Simulation summary

Formula & Case & Method & Remark & Gibbs energy of the product complex relative to the separated reactants (25 °C) [kJ/mol] \\
\hline
the aqueous cleavage of the Si-N bond of Si(OSi(OH)3)(OH)2-NHSiH3 (a cluster model of nitride with silica on it) by HF2⁻ & 3 further explicit waters, etchant at 1 mol/L, associative path & PBE0-D3(BJ)/SMD//B3LYP-D4 & this method missed its lab check & -45.9 \\
wet-etch step in which HF in water breaks the Si-O bond of Si(OH)$_{3}$-OGe(OH)$_{3}$ (cluster model of the oxide formed on SiGe) & explicit solvation by 3 further H2O, 1 mol dm⁻³ etchant, by an associative mechanism & ωB97M-V/SMD//B3LYP-D4 & this method missed its lab check & -1.9 \\
the aqueous cleavage of the Si-Si bond of Si(SiH3)2(OH)-SiH3 (a cluster model of silicon) by OH⁻ & 1 further explicit water, etchant at 1 mol/L, associative path & LC-ωPBE-D3(BJ)/SMD//B3LYP-D4 & this method missed its lab check; with so few waters the separated reactants lie too high, so the etchant seems too reactive & -94.5 \\
wet-etch step in which HCl in water breaks the Ga-Sb bond of the GaSb cluster model Ga(OH)$_{2}$(H$_{2}$O)-SbH$_{2}$ & pathway with the new ligand coordinating to the metal first, 3 additional explicit waters, preformed etchant complex at 1 mol/L & LC-ωPBE-D3(BJ)/SMD//B3LYP-D4 & this method missed its lab check; includes the metal's uptake of water; the metal may hold too few waters & -34.9 \\
the aqueous cleavage of the Sn-O bond of Sn(OH)3-OIn(OH)2(H2O) (a cluster model of an oxide of In, Ga, Zn or Sn, such as IGZO or ITO) by HF2⁻ & 3 further explicit waters, etchant at 1 mol/L, a path on which the metal first binds the new group & ωB97M-V/C-PCM//B3LYP-D4 & this method missed its lab check; includes the metal's uptake of water; the metal may hold too few waters; forms with a further bridge, which can be much lower, were left out & -118.2 \\
scission of the B–O bond in the borosilicate glass model cluster B(OH)$_{2}$-OSi(OH)$_{3}$ by aqueous HF$_{2}$⁻ & explicit solvation by 3 further H2O, 1 mol dm⁻³ etchant, by an associative mechanism & ωB97M-V/C-PCM//B3LYP-D4 & this method missed its lab check & 12.0 \\
F⁻-assisted hydrolysis of the Si–N bond in the silicon nitride cluster model Si(NH$_{2}$)$_{3}$-NHSiH$_{3}$ in aqueous solution & explicit solvation by 3 further H2O, 1 mol dm⁻³ etchant, by an associative mechanism & ωB97M-V/C-PCM//B3LYP-D4 & this method missed its lab check & -8.2 \\
Ge-Si bond oxidation by CH3CO3H(aq) (SiGe under native oxide, cluster model Ge(OSiH$_{3}$)$_{2}$(SiH$_{3}$)-SiH$_{3}$) & explicit solvation by 3 extra waters, 1 molar etchant, oxidation in more than one elementary step & r2SCAN-D4/SMD//B3LYP-D4 & this method missed its lab check & -426.2 \\